[hybrid DFT (HSE06)] α-quartz silicon(IV) oxide, Ir substituting for Si, overall spin moment 1 μB when the defect charge is -2, 2 μB when it is -3, metastable arrangement when it is -2 (remark: the spin is unsure; a lower electronic state was found; an unsure charge correction; such barriers missed their lab check, and real ones can be far lower): ΔEb for electron capture, q = -2 (classical, from potential energy curves along the configuration coordinate) = 0.03 eV, Marcus-theory energy barrier to electron capture, initial charge -2 = 0.02 eV
[r2SCAN+rVV10] bare a-InGaZnO4, C atom (in C2H5; bonded to 2 H and C, and to Ga of the surface) of reacted GaEt3 (split into C4H10Ga (on O) and C2H5 (on Ga)), adsorbate coverage of 0.86 per nm² (remark: one small patch, and a learned potential made the glass; other products may be lower): shortest C-H bond distance = 1.09 Å, longest C–H bond = 1.10 Å, d_C-C = 1.53 Å, adsorbate–surface C–Ga bond length = 1.95 Å, height relative to the topmost heavy atom of the surface before adsorption = -0.6 Å
[hybrid DFT (HSE06)] substitutional Si on the C site near the SiO2/4H-SiC(11-20) interface, 2.0 Å inside the 4H-SiC as measured from interface 2, site with 4 bonds to Si (remark: one site in one model; this method missed its lab check): effective correlation energy U for defect charge q = 0 = 2.71 eV
[PBE0-D3(BJ)//ωB97X-D3(BJ)] gas-phase ion-pair process e⁻ + SiOCl(OH) → SiOCl⁺ + OH⁻ + e⁻ (remark: not checked against measurements): thermodynamic energy threshold E_thr at 0 K = 12.90 eV
[r2SCAN ΔSCF on r2SCAN+rVV10 geometries] clean TiN(100), N atom (bonded to 2 H, and to Ti of the surface) of intact adsorbed NH2, adsorbate coverage of 0.86 per nm² (remark: its lab check passed, but had no case like this): initial-state N 1s chemical shift referenced to the substrate signal = -0.87 eV
[RPBE//rev-vdW-DF2] the reaction NH2* + O* → NH* + OH* on Ru(10-15) (remark: not checked against measurements): ΔrE for separately adsorbed species = 0.43 eV
[ωB97M(2)//PBE0-D3(BJ)] gas-phase reaction [InCl2(SH)]2 → 2 InCl2(SH) (remark: not checked against measurements): enthalpy of dissociation at 298 K = 143.9 kJ/mol
[ωB97M-V without VV10//ωB97X-D3(BJ)] gaseous Y(NH2), name: amidoyttrium (remark: not checked against measurements): static isotropic electronic polarizability α_iso = 20.8 Å^3
[RPBE//r2SCAN+rVV10] Si(111), with one H on each top Si atom, etch step (*Si)GeBr3 + Br(g) → *Si• + GeBr4(g) (Br• breaking the last Ge-Si back bond, from the Ge side), 1.15 nm² cell (remark: r2SCAN+rVV10 missed its lab check on barriers; a barrierless path may exist; semilocal DFT tends to lower or remove radicals' barriers; the saddle covers only a later part of the step; without the halogen atom's spin-orbit coupling): energy of the transition state relative to the isolated reactants = 0.28 eV
[r2SCAN-D4//ωB97X-D3(BJ)] gas-phase ion-pair formation e⁻ + IrCp(CO)(PMe3) → IrCp(PMe3)⁻ + CO⁺ + e⁻ (remark: not checked against measurements): thermodynamic energy threshold E_thr at 0 K = 16.47 eV
[harmonic transition-state theory on r2SCAN+rVV10//rev-vdW-DF2] reaction SiH4* + Cl* → SiH3* + HCl* on Co/Si-terminated CoSi(100) precovered with 8.5 Cl per nm², periodic surface cell of 1.17 square nanometres (remark: the same calculation in rev-vdW-DF2 missed its lab check on clean surfaces' barriers; the surface itself rearranges; the barrier may be too high, as the path starts above the reactants' lowest state; the layer rearranges into a higher form than its reference, and a lower one may exist; the slab's lower magnetic state isn't used): base-10 logarithm of the per-site reverse rate constant in s⁻¹ at 300 °C and unit coverages = -8.0
[r2SCAN+rVV10 with HSE06 band edges] cubic In3AlAs4 (P-43m), interstitial O, atomically ordered alloy, each species in equilibrium with its pure elemental phase (remark: a lower state may be missing; not checked against measurements): defect formation energy at mid-gap = -1.88 eV, q minimizing the formation energy E_f(q) at EF = Eg/2 above the VBM = 0.00 e
[BEEF-vdW on rescaled rev-vdW-DF2 geometries] Zn substituting for one Pd atom in the first layer of the Pd(100) surface (remark: the same calculation in rev-vdW-DF2 missed its lab check on pure metals): formation energy of substitutional Zn on the Pd site (referenced to the elemental solids) = -1.37 eV, solute segregation energy (zero at the corresponding site 3.9 Å deep, negative where this site is more stable) = 0.13 eV
[one-shot HSE06 on r2SCAN+rVV10 orbitals and geometries] substrate-free ZrO2 film with a thickness of 6 cation layers, cut parallel to the (001) plane of the polar Pca21 crystal, polar c axis, 1×2 supercell, 2 OH⁻ adsorbed on the positive surface and as many H⁺ on the negative, 1 Sr substituting for Zr and 1 O vacancy, all per 53 Å² cell, dopants in the central layers (remark: not checked against measurements; sensitive to the arrangement of H; the k-mesh can miss a band edge): ionisation potential at the positive polar surface = 7.27 eV, ionization potential of the negatively polarized surface = 7.76 eV, electron affinity (positive polarization face) = 2.14 eV, electron affinity of the negative polar surface = 2.63 eV, calculated VBM–CBM gap (counting any surface states) = 5.13 eV
[LAK on r2SCAN geometries] amorphous oxide with a metal composition of In:Ga:Zn = 1:1:2, In atom (bonded to 6 O; 2.91 Å from the defect) at interstitial H (charge +1; as a hydroxyl; nearest metals Ga at 2.4 Å, Zn at 2.5 Å, Zn at 2.6 Å, Zn at 2.8 Å and Ga at 2.9 Å) (remark: such values missed their lab check, which had only other elements; a learned potential made the glass): ¹¹⁵In nuclear quadrupole coupling constant (C_Q) = -213 MHz
[one-shot HSE06 on r2SCAN+rVV10 orbitals and geometries] substrate-free ZrO2 film 8 cation layers thick, cut parallel to the (011) plane of the monoclinic P21/c crystal, HF uptake: 3 per 38 Å² per face (remark: this method missed its lab check; sensitive to the arrangement of H; the k-mesh can miss a band edge): IE from the bulk valence band edge (two-face mean) = 8.57 eV